Computed values

chalcopyrite MgSiP2, negative charge carriers (e⁻) by PBEsol on HSE06 bands → DOS effective mass including valley degeneracy at 300 K 0.34 m_0, band-edge effective density of states at T = 300 K 0.50 ×10¹⁹ per cm³, modelled thermopower at 300 K for a carrier density of 1 × 10¹⁸ cm⁻³ -310 μV/K, modeled maximum power factor at 300 K 11 μW/(cm K²), high-frequency relative permittivity 7.70, static dielectric constant 10.3
Al4 Co1 La1 (Pmma) by r2SCAN → r.m.s. amplitude of vibration of lanthanum parallel to the a axis at 298 K 0.089 angstrom, La rms displacement from equilibrium along b, ⟨u_b²⟩^(1/2), at 298 K 0.072 angstrom, root-mean-square displacement of lanthanum along the c axis at 298 K 0.072 angstrom, r.m.s. amplitude of vibration of cobalt parallel to the a axis at 298 K 0.067 angstrom, Co rms displacement from equilibrium along b, ⟨u_b²⟩^(1/2), at 298 K 0.064 angstrom, root-mean-square displacement of cobalt along the c axis at 298 K 0.077 angstrom
Ba1 O8 Ti1 V2 (P-3m1) by r2SCAN → high-frequency relative permittivity 4.26, vibrational part of the static dielectric constant 15.9, optical index n 2.06, optical birefringence 0.139, below-gap reflectance 0.120, electronic dipole polarizability 23.2 Å³ per formula unit
Hg2As3Br (C2/c) by r2SCAN+rVV10 and r2SCAN → hole–LO-phonon Fröhlich coupling αh 1.07, stabilisation energy of the hole polaron 12 meV, polaron effective mass mp* (holes) 0.91 m_0, average LO phonon energy 11 meV
BaPt(AsO4)2 (P-3), at 300 K by r2SCAN → κL,a 2.5 W/mK, κL,b 2.5 W/mK, lattice part of the thermal conductivity along c 1.3 W/mK
P3 Tc1 (Pnma) by r2SCAN → low-frequency dielectric constant 30
BeSnSb2 (I-42d), at 600 K by r2SCAN+rVV10 → κL,a 9.3 W/mK, κL,b 9.3 W/mK, lattice part of the thermal conductivity along c 8.2 W/mK
chalcopyrite AgGaS2 by r2SCAN → elastic compliance sum S11 + S12 at 0 K 16.5 1/TPa, 0 K compliance matrix element S13 -12.3 1/TPa, 0 K compliance matrix element S33 31.2 1/TPa
Al2 Ca1 Mg2 N4 (Cm) by r2SCAN → formation energy from the elements -1.3 eV per atom
Cd1 Sb4 Sn2 Zn1 (I-4) by r2SCAN+rVV10 → Cd RMS displacement per axis at 298 K 0.141 angstrom, Zn RMS displacement per axis at 298 K 0.135 angstrom, Sn RMS displacement per axis at 298 K 0.117 angstrom, Sb RMS displacement per axis at 298 K 0.117 angstrom
La1 N3 W1 (R3c) by HSE06 + spin-orbit coupling → 900 K intrinsic carrier concentration 2.8e+15 cm⁻³
Ag1 As1 S3 Zn1 (Cc), negative charge carriers (e⁻) by HSE06 + spin-orbit coupling → maximum power factor per unit relaxation time (PF/τ) at 300 K 19 ×10¹⁰ W/(m K² s), maximum power factor per unit relaxation time (PF/τ) at 600 K 43 ×10¹⁰ W/(m K² s), maximum power factor per unit relaxation time (PF/τ) at 900 K 56 ×10¹⁰ W/(m K² s)